With mBEEF, we obtain for sulfur incorporated on the phosphorus sublattice (S_P) in MgBa2P2 [Ibam] (site fraction 1/12) (remark: doubtful: it includes the strain energy of another functional's geometry) a substitution energy of -0.71 eV. Calculations on vanadium incorporated on the niobium sublattice (next to 2 Hf, 10 Nb and 2 Ti) in ordered Hf0.5Ti0.5Nb3 [Cmmm] (site fraction 1/24) with GGA-PBEsol yield a substitution energy of 0.25 eV. With revTPSS, we obtain for selenium incorporated on the arsenic sublattice (Se_As) (next to 1 Al and 3 Ga) in AlGaInAs3 [P3m1] (site fraction 1/12) a substitution energy of 0.20 eV. Calculations on mercury incorporated on the aluminum sublattice (Hg_Al) (next to 6 Al and 6 Ti) in Al2Ti [I41/amd] (site fraction 1/16) with r²SCAN+SOC (remark: doubtful: it includes the strain energy of another functional's geometry) yield a substitution energy of 0.73 eV. Calculations on bismuth incorporated on the antimony sublattice (Bi_Sb) in ordered AlAs0.5Sb0.5 [R-3m] (site fraction 1/13) with MS1 (remark: doubtful: it includes the strain energy of another functional's geometry) yield a substitution energy of 0.27 eV. With r²SCAN, we obtain for Ga substituting for Si (site 4 of 4) in Nb4IrPd3Si4 [Pm] (1 in 8) a substitution energy of 0.85 eV. Calculations on aluminum incorporated on the gallium sublattice (Al_Ga) (site 1 of 3) in Ga4AuPt3Sr2 [C222] (site fraction 1/12) with r²SCAN yield a substitution energy of -0.27 eV. Calculations on indium incorporated on the cadmium sublattice (In_Cd) in CdBa2H6 [I4/mmm] (site fraction 1/5) with DFT-LDA (remark: doubtful: it includes the strain energy of another functional's geometry) yield a substitution energy of 0.96 eV. Calculations on indium incorporated on the copper sublattice (In_Cu) in ilmenite-type VCuO3 [R-3] (site fraction 1/8) with r²SCAN yield a substitution energy of -1.02 eV. Calculations on chromium incorporated on the platinum sublattice (Cr_Pt) in damiaoite (In2Pt) (site fraction 1/8) with r²SCAN+rVV10 yield a substitution energy of 2.77 eV. Calculations on Ge substituting for Ga in BiGaTeO6 [P312] (1 in 6) with DFT-LDA (remark: doubtful: it includes the strain energy of another functional's geometry) yield a substitution energy of 1.78 eV. Calculations on gallium incorporated on the titanium sublattice (Ga_Ti) in Cr3Si-type PtTi3 (site fraction 1/24) with r²SCAN+SOC yield a substitution energy of -0.07 eV. With SevenNet-0 (machine-learned potential), we obtain for tellurium incorporated on the tin sublattice (Te_Sn) in SnSr2O4 [P42/ncm] (site fraction 1/4) a substitution energy of 2.62 eV. With PET-OMat-S (machine-learned potential), we obtain for carbon incorporated on the nitrogen sublattice (C_N) (3-fold site) in Hf3N2O3 [Cmc21] (site fraction 1/8) a substitution energy of 4.17 eV. With PET-MAD-S 1.6 (machine-learned potential), we obtain for arsenic on a lattice site (As_Ru) in hcp Ru (site fraction 1/36) a substitution energy of 0.22 eV. With GGA-PBEsol, we obtain for oxygen incorporated on the fluorine sublattice (O_F) in TiMnF6 [Fm-3m] (site fraction 1/24) a substitution energy of 1.47 eV.